DFT results

Formula; Space group; Theory; Remark; Result
KSrRhH6; F-43m; PET-OMAD-S (machine-learned potential); -; "G_VRH 18.28 GPa; modulus of elasticity (Hill average) 46.43 GPa; elastic stiffness c11 59.95 GPa; elastic stiffness c12 20.48 GPa; elastic stiffness c44 17.37 GPa; Poisson's ratio (Voigt–Reuss–Hill average) 0.270"
Mo2SnPb3; Fmm2; PET-OMat-S (machine-learned potential); -; "G_VRH 50.93 GPa; modulus of elasticity (Hill average) 129.6 GPa; highest Γ-point phonon frequency of the simulation cell 190.0 cm-1; alloy formation enthalpy from the I4/mcm parent compounds MoSn2 and MoPb2 10.41 meV atom⁻¹; Poisson's ratio (Voigt–Reuss–Hill average) 0.272; vL (polycrystal) 3.788 km s⁻¹"
Lu3SeP2; Immm; PET-OMat-S (machine-learned potential); -; "G_VRH 59.59 GPa; modulus of elasticity (Hill average) 146.7 GPa; Poisson's ratio (Voigt–Reuss–Hill average) 0.231; vL (polycrystal) 4.464 km s⁻¹; polycrystalline shear wave velocity 2.641 km s⁻¹; θD from elastic constants 312.9 K"
Cu2ZnSiSTe3; Cm; PBEsol; -; "G_VRH 28.33 GPa; modulus of elasticity (Hill average) 74.20 GPa; Poisson's ratio (Voigt–Reuss–Hill average) 0.309; vL (polycrystal) 4.287 km s⁻¹; polycrystalline shear wave velocity 2.252 km s⁻¹; θD from elastic constants 261.4 K"
Mg2ScWS5O; P1; PET-OMAD-S (machine-learned potential); -; "G_VRH 39.32 GPa; modulus of elasticity (Hill average) 102.4 GPa; highest Γ-point phonon frequency of the simulation cell 536.7 cm-1; alloy formation enthalpy from the R3 parent compounds Mg2ScWO6 and Mg2ScWS6 36.35 meV atom⁻¹; Poisson's ratio (Voigt–Reuss–Hill average) 0.302; vL (polycrystal) 5.745 km s⁻¹"
B2Ga2Al3Sb7; R3m; PET-OMat-S (machine-learned potential); -; "G_VRH 30.68 GPa; modulus of elasticity (Hill average) 77.25 GPa; elastic stiffness c11 93.03 GPa; elastic stiffness c12 31.13 GPa; elastic stiffness c13 28.80 GPa; elastic stiffness c33 119.7 GPa"
LaY3TeSe3At4; Cm; PET-MAD-S 1.6+D3(BJ) (machine-learned potential); -; "G_VRH 7.18 GPa; modulus of elasticity (Hill average) 19.44 GPa; Poisson's ratio (Voigt–Reuss–Hill average) 0.354"
Cu2InBTe2Se2; P1; PET-MAD-S 1.6 (machine-learned potential); -; "G_VRH 28.83 GPa; modulus of elasticity (Hill average) 74.98 GPa; highest Γ-point phonon frequency of the simulation cell 508.3 cm-1; alloy formation enthalpy from the I-4 parent compounds Cu2InBSe4 and Cu2InBTe4 13.87 meV atom⁻¹; Poisson's ratio (Voigt–Reuss–Hill average) 0.300; vL (polycrystal) 4.107 km s⁻¹"
Ag3WO3F3; R3; Hartree-Fock; doubtful: it relaxed to a cell whose proportions differ from the given one's by over 8%; "G_VRH 12.58 GPa; modulus of elasticity (Hill average) 34.29 GPa; elastic stiffness c11 75.41 GPa; elastic stiffness c12 44.13 GPa; elastic stiffness c13 28.68 GPa"
TiRuAl2; P4/mmm; PET-OMAD-S (machine-learned potential); -; "G_VRH 72.68 GPa; modulus of elasticity (Hill average) 184.3 GPa; elastic stiffness c11 225.6 GPa; elastic stiffness c12 94.73 GPa; elastic stiffness c13 102.0 GPa; elastic stiffness c33 158.3 GPa"
CsVSe2; C2/c; PET-OMat-S (machine-learned potential); -; "G_VRH 6.40 GPa; modulus of elasticity (Hill average) 16.77 GPa; Poisson's ratio (Voigt–Reuss–Hill average) 0.311; vL (polycrystal) 2.400 km s⁻¹; polycrystalline shear wave velocity 1.257 km s⁻¹; θD from elastic constants 127.9 K"
Sn3Si4Ge7; R3m; PET-MAD-S 1.6 (machine-learned potential); -; "G_VRH 35.06 GPa; modulus of elasticity (Hill average) 88.85 GPa; elastic stiffness c11 113.4 GPa; elastic stiffness c12 40.82 GPa; elastic stiffness c13 33.55 GPa; elastic stiffness c33 130.3 GPa"
Sc2Pd2CuAu; Amm2; PET-MAD-S 1.6 (machine-learned potential); -; "G_VRH 38.77 GPa; modulus of elasticity (Hill average) 103.8 GPa; Poisson's ratio (Voigt–Reuss–Hill average) 0.339; vL (polycrystal) 4.136 km s⁻¹; polycrystalline shear wave velocity 2.043 km s⁻¹; θD from elastic constants 266.7 K"
InAl3P2Bi2; Amm2; PET-OMat-S (machine-learned potential); -; "G_VRH 26.48 GPa; modulus of elasticity (Hill average) 67.44 GPa; highest Γ-point phonon frequency of the simulation cell 357.8 cm-1; Poisson's ratio (Voigt–Reuss–Hill average) 0.273; vL (polycrystal) 4.109 km s⁻¹; polycrystalline shear wave velocity 2.295 km s⁻¹"
Sc3Au2Cu; P4/mmm; SevenNet-0 (machine-learned potential); -; "G_VRH 14.90 GPa; modulus of elasticity (Hill average) 42.54 GPa; elastic stiffness c11 110.8 GPa; elastic stiffness c12 95.03 GPa; elastic stiffness c13 89.97 GPa; elastic stiffness c33 105.0 GPa"
OsGaIn; I4mm; PET-OMat-S (machine-learned potential); -; "G_VRH 70.90 GPa; modulus of elasticity (Hill average) 179.6 GPa; elastic stiffness c11 222.1 GPa; elastic stiffness c12 117.5 GPa; elastic stiffness c13 79.86 GPa; elastic stiffness c33 174.6 GPa"
KRhTe2; P-3m1; MACE-MPA-0 (machine-learned potential); -; "G_VRH 17.76 GPa; modulus of elasticity (Hill average) 46.91 GPa; elastic stiffness c11 72.13 GPa; elastic stiffness c12 34.13 GPa; elastic stiffness c13 28.55 GPa; elastic stiffness c33 66.12 GPa"
CaZrPbO5; P-1; SevenNet-l3i5 (machine-learned potential); -; "G_VRH 43.65 GPa; modulus of elasticity (Hill average) 116.7 GPa; highest Γ-point phonon frequency of the simulation cell 675.7 cm-1; Poisson's ratio (Voigt–Reuss–Hill average) 0.336; vL (polycrystal) 5.464 km s⁻¹; polycrystalline shear wave velocity 2.714 km s⁻¹"
Pt2CuZn; Cmmm; PET-OMat-S (machine-learned potential); -; "G_VRH 59.05 GPa; modulus of elasticity (Hill average) 159.7 GPa; Poisson's ratio (Voigt–Reuss–Hill average) 0.352; vL (polycrystal) 4.125 km s⁻¹; polycrystalline shear wave velocity 1.970 km s⁻¹; θD from elastic constants 272.6 K"
MnHgSeTe; P3m1; PET-OMat-S (machine-learned potential); not the ground state; "G_VRH 11.96 GPa; modulus of elasticity (Hill average) 32.51 GPa; elastic stiffness c11 53.79 GPa; elastic stiffness c12 32.34 GPa; elastic stiffness c13 26.96 GPa; elastic stiffness c33 65.14 GPa"
Ca2MgNBi; P4/mmm; PBEsol; -; "G_VRH 52.65 GPa; modulus of elasticity (Hill average) 124.1 GPa; highest Γ-point phonon frequency of the simulation cell 414.9 cm-1; Poisson's ratio (Voigt–Reuss–Hill average) 0.178; vL (polycrystal) 5.073 km s⁻¹; polycrystalline shear wave velocity 3.175 km s⁻¹"
HfZr3C; Pm-3m; MACE-MPA-0 (machine-learned potential); -; "G_VRH 51.75 GPa; modulus of elasticity (Hill average) 135.4 GPa; elastic stiffness c11 167.0 GPa; elastic stiffness c12 92.78 GPa; elastic stiffness c44 64.69 GPa; Poisson's ratio (Voigt–Reuss–Hill average) 0.308"
In3TeIS; P3m1; SevenNet-l3i5 (machine-learned potential); -; "G_VRH 7.49 GPa; modulus of elasticity (Hill average) 20.25 GPa; elastic stiffness c11 33.11 GPa; elastic stiffness c12 19.88 GPa; elastic stiffness c13 18.24 GPa; elastic stiffness c33 27.90 GPa"
Pb3CdTe4; P4/mmm; GFN1-xTB (tight binding); -; "G_VRH 36.66 GPa; modulus of elasticity (Hill average) 95.67 GPa; elastic stiffness c11 136.0 GPa; elastic stiffness c12 108.8 GPa; elastic stiffness c13 10.47 GPa; elastic stiffness c33 205.2 GPa"
ScIn2Ga2N5; Imm2; PET-MAD-S 1.6+D3(BJ) (machine-learned potential); -; "G_VRH 66.69 GPa; modulus of elasticity (Hill average) 175.4 GPa; Poisson's ratio (Voigt–Reuss–Hill average) 0.315; vL (polycrystal) 6.433 km s⁻¹; polycrystalline shear wave velocity 3.344 km s⁻¹; θD from elastic constants 468.1 K"
Cu2FeCl4; I-42m; PBEsol; -; "G_VRH 10.03 GPa; modulus of elasticity (Hill average) 26.38 GPa; highest Γ-point phonon frequency of the simulation cell 318.9 cm-1; maximum local spin moment 3.213 μB; Poisson's ratio (Voigt–Reuss–Hill average) 0.315; vL (polycrystal) 3.166 km s⁻¹"
Ru3CuAl2; P3m1; PET-OMAD-S (machine-learned potential); -; "G_VRH 75.72 GPa; modulus of elasticity (Hill average) 200.2 GPa; elastic stiffness c11 311.3 GPa; elastic stiffness c12 140.1 GPa; elastic stiffness c13 114.9 GPa; elastic stiffness c33 324.8 GPa"
NaGeO6I; P312; SevenNet-0 (machine-learned potential); -; "G_VRH 29.30 GPa; modulus of elasticity (Hill average) 75.85 GPa; elastic stiffness c11 186.0 GPa; elastic stiffness c12 85.63 GPa; elastic stiffness c13 21.09 GPa; elastic stiffness c33 54.82 GPa"
CaCdLaAg; P4mm; PET-OMat-S (machine-learned potential); -; "G_VRH 17.64 GPa; modulus of elasticity (Hill average) 45.60 GPa; elastic stiffness c11 50.70 GPa; elastic stiffness c12 28.69 GPa; elastic stiffness c13 28.63 GPa; elastic stiffness c33 56.22 GPa"
Cd2Hg4Se5S; Cm; MACE-MPA-0+D3(BJ) (machine-learned potential); -; "G_VRH 10.56 GPa; modulus of elasticity (Hill average) 29.42 GPa; highest Γ-point phonon frequency of the simulation cell 254.0 cm-1; alloy formation enthalpy from the Cmc21 parent compounds CdHg2S3 and CdHg2Se3 -1.951 meV atom⁻¹; Poisson's ratio (Voigt–Reuss–Hill average) 0.393; vL (polycrystal) 2.925 km s⁻¹"
Bi2AsS; R-3m; PET-MAD-S 1.6 (machine-learned potential); doubtful: it relaxed to a cell whose proportions differ from the given one's by over 8%; "G_VRH 21.94 GPa; modulus of elasticity (Hill average) 59.06 GPa; elastic stiffness c11 94.51 GPa; elastic stiffness c12 44.75 GPa; elastic stiffness c13 54.95 GPa; elastic stiffness c33 77.08 GPa"
Li2GaAlO4; I-4; PBEsol; -; "G_VRH 49.10 GPa; modulus of elasticity (Hill average) 126.0 GPa; elastic stiffness c11 126.2 GPa; elastic stiffness c12 67.65 GPa; elastic stiffness c13 88.01 GPa"